Calculated properties

MgLi$_3$ (space group Pm-3m), Hg-for-Li substitution (HgLi), 1 in 24 by PBEsol => lattice constant a 4.277 Å, mean distance from the doped site to its 12 nearest neighbours 2.956 Å, change in volume per atom -1.677 %
Ag$_4$Zn$_5$Al (space group P4/mmm) by r2SCAN => lattice constant a 2.795 Å, lattice constant c 19.93 Å, density 8.377 g/cm³, mean distance to the nearest neighbour 2.794 Å, shortest distance between two atoms 2.793 Å
chalcopyrite cadmium germanium phosphide (space group I-42d), Zn-for-Ge substitution (ZnGe), 1 in 8 by r2SCAN => lattice constant a 5.716 Å, lattice constant c 10.99 Å, mean distance from the doped site to its 4 nearest neighbours 2.354 Å, change in volume per atom -0.040 %
InYAl$_2$N$_4$ (space group P3m1), Ge-for-Al substitution (GeAl) (site 1 of 2), under +3% of biaxial strain in the (0001) plane (on the ordered crystal's own axes), 1 in 8 by PBEsol => lattice constant a 3.472 Å, lattice constant c 10.65 Å, mean distance from the doped site to its 4 nearest neighbours 2.005 Å, change in volume per atom 0.488 %
NbW$_3$CN$_3$ (space group P-6m2), Sb-for-W substitution (SbW), 1 in 9 by r2SCAN => lattice constant a 5.855 Å, lattice constant c 2.893 Å, mean distance from the doped site to its 6 nearest neighbours 2.381 Å, change in volume per atom 3.466 %
RbK3Au2P2 (space group Pm), K-site Sr (site 2 of 3), sublattice concentration 1/12 by r2SCAN => lattice constant a 6.131 Å, lattice constant b 6.168 Å, lattice constant c 6.228 Å, mean distance from the doped site to its 15 nearest neighbours 3.674 Å, change in volume per atom -1.748 %
BaNiCu$_2$ (space group R3m) by r2SCAN => lattice constant a 4.196 Å, lattice constant c 16.14 Å, density 6.539 g/cm³, mean distance to the nearest neighbour 2.557 Å, shortest distance between two atoms 2.431 Å
In6GaAs7 (space group Cm) by r2SCAN => lattice constant a 7.412 Å, lattice constant b 4.279 Å, lattice constant c 24.56 Å
L10 titanium aluminide, Ba-for-Ti substitution (BaTi), 1 in 16 by PBEsol => lattice constant a 2.846 Å, lattice constant c 4.055 Å, mean distance from the doped site to its 12 nearest neighbours 2.987 Å, change in volume per atom 4.095 %
Cu$_3$Zn (space group I4/mmm) by r2SCAN => lattice constant a 3.633 Å, lattice constant c 7.221 Å
elpasolite Rb$_2$KNiF$_6$, Cs-for-Rb substitution (CsRb), 1 in 8 by r2SCAN => lattice constant a 8.739 Å, mean distance from the doped site to its 12 nearest neighbours 3.151 Å, change in volume per atom 0.835 %
In3Al3N4P2 (space group P1) by r2SCAN => lattice constant a 3.506 Å, lattice constant b 5.855 Å, lattice constant c 9.421 Å